Computed values

Within PBEsol, polar orthorhombic (Pca21) ZrO₂ with Sr on 3.12% of the cation sites and compensating vacancies on 1.56% of the O sites (clamped to the polar phase's (001) plane at -3% biaxial strain, in its own lowest orientation, one quasi-random Zr31SrO63 cell) (remark: not checked against measurements) is found to have an energy difference from the polar Pca2_1 film, E − E_film(Pca2_1) of -57.9 meV per formula unit.

Within transition-state theory on ωB97M-V//r²SCAN+rVV10, MoO2Cl2 adsorbed on a full inhibitor layer of (dimethylamino)trimethylsilane (bound by SiMe3(NMe2) + H* → SiC3H9* + C2H7N; 0.7 per nm²) on methylated amorphous SiO₂ with 2.8 Si-CH₃/nm² and 1.4 OH/nm² (model of SiOCH) (1.45 nm² cell) (remark: not checked against measurements; one patch of a glass that a learned potential made; the slab may have a lower form; with estimated vibrations) is found to have a log10 k_des (k_des in s⁻¹) for desorption of the intact molecule at 250 °C of 13.0.

Within r²SCAN, interstitial N next to interstitial O in 4H-SiC (space group P63mc) (in its lowest form at each charge) (remark: not checked against measurements) is found to have a relaxation volume ΔV_rel of the +2 charge state, Fermi energy at the valence band edge of 17.6 Å3, a relaxation volume of the defect with charge +2, electron chemical potential at the CBM of 18.3 Å3, a formation energy shift per percent of tensile biaxial (001) strain, q = +2, at EF = EV of -310 meV/%, a minimum ∂E_form/∂ε over orientations, uniaxial tension along [100] with lateral relaxation, charge state +2, Fermi level at Ev of -164 meV/% and an upper limit over orientations of the formation energy vs. tensile strain slope, uniaxial stress along [100], charge +2, Fermi energy at the valence band edge of -43 meV/%.

Ni₅Ge₃ (space group #15) (r2SCAN structure, axes c < b < a) was studied in HSE06 + Boltzmann transport with a constant mean free path (remark: not checked against measurements), where its transverse orbital magnetoresistance Δρ/ρ at Bλ = 100 T nm (averaged over three axes) equals 4.1 %, its transverse orbital magnetoresistance Δρ/ρ at Bλ = 1000 T nm (averaged over three axes) equals 85 %, its three-axis-averaged longitudinal orbital magnetoresistance at Bλ = 100 T·nm equals 2.1 % and its three-axis-averaged longitudinal orbital magnetoresistance at Bλ = 1000 T·nm equals 35 %.